Relaxed structures from a DFT study of the reaction AsH2C(CH3)3(g) + Cl* → AsHC(CH3)3* + HCl(g) (exchange with a surface group; the molecule's H atom bonds to the surface group's Cl atom, and the rest of the molecule stays on the surface) at a surface In atom on otherwise clean InP(111)A-2×2

They can include metastable forms and reference structures, such as a clean host or a free molecule. Learned potentials proposed many of the starting structures, and made any amorphous part.

A slab (ClH10In45P48), relaxed in r2SCAN+rVV10 with the first 33 atoms held:
104
Lattice="14.4172 0 0 7.2086 12.4857 0 0 0 30" pbc="T T F"
H 7.209 0 6
H 3.604 2.081 6
H 10.813 2.081 6
H 14.417 4.162 6
H 3.604 6.243 6
H 10.813 6.243 6
H 7.209 8.324 6
H 10.813 10.405 6
H 18.022 10.405 6
P 0 0 7.43
P 7.209 0 7.43
P 3.604 2.081 7.43
P 10.813 2.081 7.43
P 7.209 4.162 7.43
P 14.417 4.162 7.43
P 3.604 6.243 7.43
P 10.813 6.243 7.43
P 7.209 8.324 7.43
P 14.417 8.324 7.43
P 10.813 10.405 7.43
P 18.022 10.405 7.43
In 2.403 0 8.28
In 9.611 0 8.28
In 6.007 2.081 8.28
In 13.216 2.081 8.28
In 2.403 4.162 8.28
In 9.611 4.162 8.28
In 6.007 6.243 8.28
In 13.216 6.243 8.28
In 9.611 8.324 8.28
In 16.82 8.324 8.28
In 6.007 10.405 8.28
In 13.216 10.405 8.28
P 9.611 -0.001 10.8
P 5.969 2.032 10.832
P 13.187 2.132 10.835
P 2.402 4.162 10.8
P 9.67 4.162 10.835
P 13.191 6.202 10.831
P 5.98 6.29 10.836
P 9.613 8.323 10.8
P 16.879 8.326 10.835
P 5.982 10.348 10.833
P 13.185 10.454 10.835
P 9.667 12.484 10.836
In 1.19 2.061 11.632
In 8.389 2.101 11.617
In 4.826 4.164 11.642
In 8.401 6.224 11.636
In 15.609 6.264 11.63
In 12.035 8.326 11.643
In 8.401 10.421 11.635
In 15.604 10.385 11.634
In 19.25 12.479 11.618
In 12.021 4.174 11.802
In 4.807 8.32 11.813
In 12.013 12.484 11.815
P 1.21 2.091 14.191
P 8.39 2.069 14.172
P 4.802 4.162 14.196
P 15.629 6.24 14.185
P 8.422 6.252 14.19
P 11.989 8.299 14.193
P 8.42 10.385 14.194
P 15.615 10.413 14.192
P 19.218 12.469 14.176
P 12.03 4.185 14.328
P 4.808 8.319 14.338
P 12.008 12.482 14.339
In 10.791 2.064 14.988
In 7.223 4.172 15.028
In 14.402 8.32 15.007
In 7.217 12.479 14.996
In 7.241 -0.001 15.14
In 3.588 2.119 15.138
In 14.471 4.17 15.131
In 3.584 6.204 15.141
In 7.252 8.313 15.143
In 10.801 10.354 15.137
In 17.994 10.432 15.122
In 10.774 6.258 15.193
P 10.848 2.215 17.551
P 7.162 4.169 17.6
P 14.406 8.317 17.608
P 7.246 12.419 17.612
P 7.487 0.022 17.722
P 3.43 2.345 17.723
P 14.776 4.216 17.714
P 17.848 6.006 17.725
P 10.668 6.553 17.73
P 7.509 8.301 17.729
P 10.677 10.134 17.724
P 17.876 10.666 17.709
In 5.894 1.946 17.833
In 13.346 2.194 17.84
In 13.097 6.073 17.837
In 5.892 6.391 17.821
In 16.972 8.337 17.798
In 5.903 10.2 17.805
In 13.139 10.553 17.806
In 9.84 12.474 17.799
H 10.339 0.998 18.067
In 9.617 4.349 18.373
Cl 9.58 4.021 20.742

A slab (AsC4ClH21In45P48), relaxed in r2SCAN+rVV10 with the first 33 atoms held:
120
Lattice="14.4172 0 0 7.2086 12.4857 0 0 0 30" pbc="T T F"
H 7.209 0 6
H 3.604 2.081 6
H 10.813 2.081 6
H 14.417 4.162 6
H 3.604 6.243 6
H 10.813 6.243 6
H 7.209 8.324 6
H 10.813 10.405 6
H 18.022 10.405 6
P 0 0 7.43
P 7.209 0 7.43
P 3.604 2.081 7.43
P 10.813 2.081 7.43
P 7.209 4.162 7.43
P 14.417 4.162 7.43
P 3.604 6.243 7.43
P 10.813 6.243 7.43
P 7.209 8.324 7.43
P 14.417 8.324 7.43
P 10.813 10.405 7.43
P 18.022 10.405 7.43
In 2.403 0 8.28
In 9.611 0 8.28
In 6.007 2.081 8.28
In 13.216 2.081 8.28
In 2.403 4.162 8.28
In 9.611 4.162 8.28
In 6.007 6.243 8.28
In 13.216 6.243 8.28
In 9.611 8.324 8.28
In 16.82 8.324 8.28
In 6.007 10.405 8.28
In 13.216 10.405 8.28
P 9.61 0 10.8
P 5.968 2.033 10.834
P 13.189 2.13 10.833
P 2.402 4.162 10.801
P 9.671 4.162 10.834
P 13.192 6.202 10.831
P 5.975 6.29 10.833
P 9.613 8.321 10.799
P 16.878 8.326 10.837
P 5.983 10.347 10.834
P 13.187 10.456 10.834
P 9.668 12.483 10.836
In 1.192 2.06 11.633
In 8.389 2.102 11.616
In 4.825 4.165 11.645
In 8.395 6.222 11.629
In 15.609 6.263 11.635
In 12.037 8.327 11.641
In 8.403 10.419 11.636
In 15.605 10.385 11.636
In 19.25 12.479 11.617
In 12.023 4.171 11.798
In 4.806 8.32 11.817
In 12.013 12.483 11.817
P 8.389 2.073 14.173
P 15.624 2.099 14.19
P 4.803 4.164 14.202
P 15.625 6.237 14.192
P 8.425 6.251 14.178
P 11.993 8.298 14.19
P 8.422 10.385 14.196
P 15.613 10.408 14.193
P 19.22 12.471 14.176
P 12.034 4.175 14.319
P 4.808 8.317 14.343
P 12.008 12.48 14.343
In 10.79 2.064 14.988
In 7.226 4.179 15.028
In 14.398 8.313 15.021
In 7.222 12.484 14.991
In 3.583 2.119 15.132
In 17.994 6.203 15.147
In 7.258 8.307 15.137
In 10.803 10.347 15.137
In 17.994 10.435 15.116
In 14.453 12.484 15.133
In 14.462 4.175 15.153
In 10.785 6.246 15.172
P 10.848 2.215 17.556
P 7.16 4.175 17.61
P 14.411 8.332 17.613
P 7.249 12.423 17.609
P 7.5 0.037 17.719
P 3.433 2.355 17.721
P 14.771 4.217 17.713
P 17.844 6.021 17.738
P 10.666 6.555 17.672
P 7.515 8.305 17.728
P 10.692 10.147 17.731
P 17.885 10.681 17.705
In 2.632 -0.001 17.793
In 5.894 1.948 17.821
In 13.35 2.201 17.834
In 5.891 6.401 17.818
In 16.972 8.357 17.79
In 5.909 10.204 17.79
In 13.156 10.569 17.797
In 13.101 6.098 18.045
H 10.328 1.001 18.069
In 9.626 4.369 18.333
H 10.728 8.067 20.274
H 12.996 9.176 20.563
Cl 9.68 4.108 20.745
As 13.077 6.216 20.863
C 10.735 7.784 21.329
H 10.178 6.852 21.434
H 12.504 4.992 21.524
H 14.416 6.211 21.565
C 12.939 8.947 21.63
C 12.153 7.664 21.878
H 10.208 8.565 21.889
H 13.956 8.892 22.026
H 12.431 9.782 22.123
C 12.138 7.308 23.359
H 11.573 6.392 23.542
H 13.146 7.181 23.759
H 11.655 8.116 23.918

A slab (AsC4ClH21In45P48), relaxed in r2SCAN+rVV10 with the first 33 atoms held:
120
Lattice="14.4172 0 0 7.2086 12.4857 0 0 0 30" pbc="T T F"
H 7.209 0 6
H 3.604 2.081 6
H 10.813 2.081 6
H 14.417 4.162 6
H 3.604 6.243 6
H 10.813 6.243 6
H 7.209 8.324 6
H 10.813 10.405 6
H 18.022 10.405 6
P 0 0 7.43
P 7.209 0 7.43
P 3.604 2.081 7.43
P 10.813 2.081 7.43
P 7.209 4.162 7.43
P 14.417 4.162 7.43
P 3.604 6.243 7.43
P 10.813 6.243 7.43
P 7.209 8.324 7.43
P 14.417 8.324 7.43
P 10.813 10.405 7.43
P 18.022 10.405 7.43
In 2.403 0 8.28
In 9.611 0 8.28
In 6.007 2.081 8.28
In 13.216 2.081 8.28
In 2.403 4.162 8.28
In 9.611 4.162 8.28
In 6.007 6.243 8.28
In 13.216 6.243 8.28
In 9.611 8.324 8.28
In 16.82 8.324 8.28
In 6.007 10.405 8.28
In 13.216 10.405 8.28
P 2.461 0.002 10.833
P 5.968 2.033 10.834
P 13.186 2.133 10.837
P 2.403 4.163 10.8
P 9.671 4.161 10.835
P 13.192 6.202 10.832
P 5.98 6.289 10.836
P 9.613 8.322 10.799
P 16.877 8.325 10.833
P 5.983 10.346 10.831
P 13.183 10.452 10.837
P 16.819 12.484 10.799
In 1.191 2.063 11.631
In 8.389 2.1 11.616
In 4.825 4.165 11.646
In 8.402 6.222 11.635
In 15.611 6.263 11.637
In 12.033 8.322 11.646
In 8.404 10.425 11.628
In 15.603 10.384 11.632
In 19.251 12.477 11.614
In 12.021 4.175 11.806
In 4.803 8.318 11.813
In 12.014 12.484 11.816
P 1.211 2.094 14.191
P 8.388 2.073 14.17
P 4.8 4.166 14.202
P 15.646 6.24 14.19
P 8.42 6.254 14.188
P 11.989 8.294 14.201
P 8.42 10.382 14.181
P 15.611 10.411 14.19
P 19.22 12.465 14.173
P 12.028 4.189 14.333
P 19.214 8.319 14.335
P 12.006 12.48 14.342
In 10.791 2.06 14.974
In 7.219 4.179 15.029
In 14.406 8.311 15.005
In 7.223 12.476 14.986
In 7.242 -0.001 15.133
In 3.589 2.122 15.139
In 14.474 4.177 15.125
In 7.236 8.313 15.127
In 10.794 10.349 15.133
In 17.988 10.432 15.12
In 3.601 6.205 15.18
In 10.764 6.259 15.202
P 10.866 2.184 17.542
P 7.166 4.161 17.589
P 14.409 8.312 17.609
P 7.253 12.417 17.605
P 7.497 0.013 17.717
P 3.442 2.335 17.73
P 14.787 4.218 17.712
P 17.871 6.011 17.745
P 7.516 8.328 17.675
P 10.682 10.126 17.725
P 17.871 10.665 17.711
In 5.908 1.938 17.825
In 13.365 2.193 17.825
In 13.102 6.07 17.835
P 10.664 6.521 17.753
In 16.98 8.327 17.8
In 5.9 10.201 17.775
In 13.144 10.549 17.793
In 9.846 12.466 17.791
H 10.359 0.966 18.057
In 5.929 6.392 18.053
In 9.616 4.297 18.34
H 8.755 7.91 20.237
Cl 9.555 3.935 20.742
H 6.642 9.206 20.734
As 6.296 6.221 20.862
H 9.285 6.617 21.326
C 8.782 7.584 21.28
H 6.859 4.916 21.356
H 5.038 6.226 21.697
H 9.385 8.308 21.838
C 6.69 8.881 21.777
C 7.389 7.53 21.9
H 5.677 8.863 22.187
H 7.261 9.633 22.33
H 7.948 6.103 23.439
C 7.457 7.074 23.352
H 6.468 7.008 23.808
H 8.044 7.799 23.926

A slab (AsC4ClH21In45P48), relaxed in r2SCAN+rVV10 with the first 33 atoms held:
120
Lattice="14.4172 0 0 7.2086 12.4857 0 0 0 30" pbc="T T F"
H 7.209 0 6
H 3.604 2.081 6
H 10.813 2.081 6
H 14.417 4.162 6
H 3.604 6.243 6
H 10.813 6.243 6
H 7.209 8.324 6
H 10.813 10.405 6
H 18.022 10.405 6
P 0 0 7.43
P 7.209 0 7.43
P 3.604 2.081 7.43
P 10.813 2.081 7.43
P 7.209 4.162 7.43
P 14.417 4.162 7.43
P 3.604 6.243 7.43
P 10.813 6.243 7.43
P 7.209 8.324 7.43
P 14.417 8.324 7.43
P 10.813 10.405 7.43
P 18.022 10.405 7.43
In 2.403 0 8.28
In 9.611 0 8.28
In 6.007 2.081 8.28
In 13.216 2.081 8.28
In 2.403 4.162 8.28
In 9.611 4.162 8.28
In 6.007 6.243 8.28
In 13.216 6.243 8.28
In 9.611 8.324 8.28
In 16.82 8.324 8.28
In 6.007 10.405 8.28
In 13.216 10.405 8.28
P 9.61 -0.001 10.801
P 5.968 2.033 10.834
P 13.189 2.132 10.833
P 2.404 4.163 10.802
P 9.67 4.162 10.834
P 13.191 6.203 10.83
P 5.975 6.291 10.833
P 9.613 8.321 10.799
P 16.878 8.326 10.837
P 5.984 10.349 10.833
P 13.187 10.458 10.834
P 9.669 12.484 10.836
In 1.192 2.061 11.633
In 8.389 2.102 11.618
In 4.827 4.165 11.645
In 8.395 6.222 11.63
In 15.609 6.263 11.634
In 12.038 8.329 11.638
In 8.404 10.42 11.635
In 15.604 10.384 11.638
In 19.25 12.481 11.617
In 12.022 4.173 11.799
In 4.806 8.322 11.814
In 12.013 12.484 11.818
P 8.388 2.07 14.175
P 15.624 2.1 14.189
P 4.809 4.163 14.203
P 8.424 6.25 14.179
P 15.627 6.236 14.19
P 11.994 8.301 14.187
P 8.424 10.386 14.195
P 15.611 10.404 14.197
P 19.221 12.472 14.175
P 12.032 4.18 14.321
P 4.81 8.322 14.34
P 12.008 12.483 14.344
In 10.791 2.066 14.985
In 7.231 4.177 15.037
In 14.396 8.307 15.024
In 7.223 12.484 14.991
In 3.583 2.123 15.134
In 3.583 6.205 15.137
In 7.259 8.309 15.134
In 10.805 10.349 15.138
In 17.993 10.437 15.116
In 14.452 12.481 15.136
In 14.462 4.175 15.15
In 10.784 6.254 15.174
P 10.848 2.222 17.55
P 7.169 4.171 17.623
P 14.408 8.316 17.619
P 7.25 12.423 17.608
P 7.495 0.029 17.723
P 3.433 2.355 17.724
P 14.76 4.222 17.71
P 17.857 6.023 17.724
P 10.652 6.58 17.672
P 7.519 8.309 17.724
P 10.687 10.143 17.731
P 17.884 10.682 17.707
In 5.894 1.945 17.823
In 13.349 2.198 17.833
In 5.902 6.401 17.814
In 16.973 8.357 17.79
In 5.909 10.203 17.788
In 13.153 10.555 17.805
In 9.845 12.482 17.791
H 10.322 1.012 18.068
In 13.074 6.088 18.05
In 9.639 4.383 18.333
H 15.944 6.352 20.161
H 14.677 8.533 20.647
Cl 9.821 4.159 20.739
As 13.07 6.02 20.885
C 15.88 6.118 21.227
H 15.898 5.03 21.322
H 12.996 4.627 21.451
H 16.781 6.511 21.711
H 11.934 6.611 21.677
C 14.636 8.247 21.701
C 14.643 6.731 21.875
H 13.747 8.701 22.146
H 15.511 8.675 22.199
C 14.553 6.355 23.348
H 14.554 5.273 23.488
H 13.655 6.761 23.816
H 15.421 6.762 23.879

A slab (AsC4H20In45P48), relaxed in r2SCAN+rVV10 with the first 33 atoms held:
118
Lattice="14.4172 0 0 7.2086 12.4857 0 0 0 30" pbc="T T F"
H 7.209 0 6
H 3.604 2.081 6
H 10.813 2.081 6
H 14.417 4.162 6
H 3.604 6.243 6
H 10.813 6.243 6
H 7.209 8.324 6
H 10.813 10.405 6
H 18.022 10.405 6
P 0 0 7.43
P 7.209 0 7.43
P 3.604 2.081 7.43
P 10.813 2.081 7.43
P 7.209 4.162 7.43
P 14.417 4.162 7.43
P 3.604 6.243 7.43
P 10.813 6.243 7.43
P 7.209 8.324 7.43
P 14.417 8.324 7.43
P 10.813 10.405 7.43
P 18.022 10.405 7.43
In 2.403 0 8.28
In 9.611 0 8.28
In 6.007 2.081 8.28
In 13.216 2.081 8.28
In 2.403 4.162 8.28
In 9.611 4.162 8.28
In 6.007 6.243 8.28
In 13.216 6.243 8.28
In 9.611 8.324 8.28
In 16.82 8.324 8.28
In 6.007 10.405 8.28
In 13.216 10.405 8.28
P 2.46 -0.001 10.834
P 5.973 2.039 10.834
P 13.181 2.127 10.839
P 9.673 4.164 10.833
P 16.8 4.16 10.793
P 13.2 6.199 10.841
P 5.979 6.297 10.833
P 9.618 8.335 10.794
P 16.881 8.318 10.838
P 20.39 10.356 10.846
P 13.19 10.456 10.834
P 16.827 12.47 10.794
In 1.185 2.055 11.629
In 8.406 2.086 11.592
In 4.803 4.172 11.612
In 8.406 6.237 11.616
In 12.041 8.326 11.637
In 8.396 10.427 11.638
In 15.608 10.376 11.633
In 12.034 0.001 11.656
In 15.618 6.262 11.662
In 4.807 0.001 11.809
In 12.02 4.169 11.809
In 4.804 8.32 11.831
P 8.408 2.041 14.14
P 11.984 0.015 14.229
P 1.201 2.077 14.188
P 4.753 4.173 14.156
P 15.676 6.231 14.224
P 8.426 6.267 14.162
P 12.003 8.309 14.188
P 8.408 10.376 14.192
P 15.623 10.399 14.191
P 12.036 4.184 14.34
P 12.008 12.478 14.335
P 19.217 8.318 14.358
In 7.195 4.158 14.85
In 14.418 8.303 15.008
In 7.207 12.468 15.002
In 3.581 2.117 15.12
In 10.765 2.105 15.073
In 14.486 4.164 15.128
In 10.789 10.352 15.129
In 17.992 10.432 15.148
In 14.454 12.469 15.121
In 10.78 6.268 15.16
In 7.235 8.301 15.162
In 3.634 6.202 15.254
P 7.107 4.089 17.356
P 14.433 8.3 17.612
P 7.219 12.413 17.621
P 3.425 2.329 17.71
P 10.797 2.311 17.693
P 14.785 4.192 17.718
P 10.702 6.584 17.701
P 7.537 8.315 17.709
P 10.667 10.123 17.72
P 17.88 10.662 17.737
P 14.696 12.472 17.708
In 5.88 1.893 17.757
P 3.523 6.009 17.839
In 13.127 6.064 17.796
In 17.012 8.315 17.849
In 5.903 10.165 17.807
In 13.135 10.522 17.787
In 9.817 12.465 17.786
In 13.324 2.191 17.851
H 10.269 1.076 18.146
In 6.038 6.305 18.174
In 9.438 4.483 18.319
As 7.788 5.445 20.289
H 10.09 7.36 20.73
H 8.609 8.306 20.667
H 7.218 4.23 20.999
C 9.225 7.68 21.316
C 8.444 6.491 21.872
H 6.577 7.594 22.056
H 9.586 8.298 22.146
H 10.197 5.237 22.166
C 9.341 5.609 22.731
C 7.229 6.963 22.664
H 6.64 6.124 23.039
H 8.798 4.751 23.133
H 7.56 7.555 23.526
H 9.724 6.192 23.577
